o-HfO<sub>2</sub> (Pca2<sub>1</sub>), hydrogen interstitial adjacent to substitutional scandium on the hafnium site, lowest-energy configuration for each charge state; DFT (r2SCAN) (remark: not checked against measurements); lowest principal value of the elastic dipole (positive if it expands the crystal) (charge 0) -0.4 eV; middle principal value of the elastic dipole (positive if it expands the crystal) (charge 0) 2.5 eV; highest principal value of the elastic dipole (positive if it expands the crystal) (charge 0) 4.8 eV
alpha-Al<sub>2</sub>O<sub>3</sub>, substitutional zirconium on the aluminum site adjacent to substitutional lanthanum on the aluminum site, lowest-energy configuration for each charge state; hybrid DFT (HSE06) (remark: not checked against measurements); lowest principal value of the elastic dipole (positive if it expands the crystal) (charge +1, Fermi level at the valence band top) 38.2 eV; middle principal value of the elastic dipole (positive if it expands the crystal) (charge +1, Fermi level at the valence band top) 50.4 eV; highest principal value of the elastic dipole (positive if it expands the crystal) (charge +1, Fermi level at the valence band top) 50.4 eV